According to HSE06, the Mn_Si defect in 3C-SiC (F-43m) (3C polytype, charge state 0, S = 3/2, approximately Cs symmetry) has a total spin population on the C atoms of -0.53 electrons, a total spin population on the Mn atoms of 3.36 electrons and a total spin population on the Si atoms of 0.17 electrons.